First-principles data

MoOF4 adsorbed on a full inhibitor layer of bis(dimethylamino)dimethylsilane (bound by SiMe2(NMe2)2 + H* → SiC4H12N* + C2H7N; 2.1 per nm²) on amorphous SiO2 with 4.1 OH per nm² (1.45 nm² cell, gas at 10 Pa) was studied in transition-state theory on r2SCAN+rVV10 (remark: not checked against measurements; one patch of a glass that a learned potential made; the slab has a lower form; with estimated vibrations), where its log10 of the equilibrium fractional coverage of the molecular (non-dissociated) precursor state at 400 °C, ignoring its reactions equals -5.8.